Calculated properties

Formula, Space group, System, Functional, Remark, Result
Zn₃AuPt₂Y₃, "P6̄2m, no. 189", "(101̄0) facet, 12.6 Å thick film", r2SCAN+SOC, -, work function 3.36 eV
Al₄PdSi, "I4₁/amd, no. 141", "(110) facet, 10.5 Å thick film", TM, -, work function 4.40 eV
GaInPSb, "Pmm2, no. 25", "(100) facet, 18.9 Å thick film", r2SCAN, -, mean distance to the nearest neighbour 2.528 Å; distance between the film's outermost nuclei 17.81 Å; shortest distance between two atoms 2.346 Å
InAl2P2As, Cm, "(010) surface, 10.0 Å film", PBEsol, -, electron affinity 4.50 eV
Sn₂SrRb₂Se₄, "C2/m, no. 12", "(010) facet, 6.3 Å thick film", PET-OMat-S (machine-learned potential), -, surface energy 0.31 J/m2
AlIn₄P₃As₂, "Cm, no. 8", "Se substituting for As, 1 out of 6", r2SCAN+SOC, -, substitution energy 0.46 eV
Cd₄Se₃Te, "Amm2, no. 38", "S substituting for Te, 1 out of 4", AM05, doubtful: it includes the strain energy of another functional's geometry, substitution energy -0.87 eV
MoP2, Cmc21, "Cr substituting for Mo, 1 in 12", SevenNet-l3i5 (machine-learned potential), -, substitution energy 0.81 eV